First-principles data

Hf4GePN2 (P-6m2, no. 187), O_i^{0}, 32-atom supercell by DFT (LDA) -> electronic density of states near the Fermi level (within about 0.4 eV) 0.316 states/eV per atom
Zn2Ni3Zr (P-3m1, no. 164), In_Zn (next to 8 Ni), dopant: In, 6.25% by DFT-PBEsol -> electronic density of states near the Fermi level (within about 0.4 eV) 0.645 states/eV per atom
NbPt7 (C2/m) by optB88-vdW -> electronic density of states near the Fermi level (within about 0.4 eV) 0.821 states/eV per atom
CuNi2S6 (C2/m, no. 12) by HISS+SOC -> electronic density of states near the Fermi level (within about 0.4 eV) 0.261 states/eV per atom
Cu2Au3Ge (P4/mmm, no. 123), Sb_Ge, 1 out of 4 by r2SCAN+SOC (remark: doubtful) -> electronic density of states near the Fermi level (within about 0.4 eV) 0.333 states/eV per atom
NbBa5N4F2 (Amm2, no. 38), P_N (4-fold site), 1 out of 16 by DFT (LDA) -> electronic density of states near the Fermi level (within about 0.4 eV) 0.208 states/eV per atom
Ga3ZnAu4Ba2 (C222, no. 21) by DFT (r2SCAN) -> electronic density of states near the Fermi level (within about 0.4 eV) 0.501 states/eV per atom
Fe3Ti2Zr (P4/mmm, no. 123), Co_Fe (next to 6 Fe, 4 Ti and 4 Zr), 1 out of 12 by hybrid DFT (HSE06) -> electronic density of states near the Fermi level (within about 0.4 eV) 0.597 states/eV per atom, spin polarization ratio near the Fermi energy -18.17 %, largest atomic spin magnetic moment 2.964 μ_B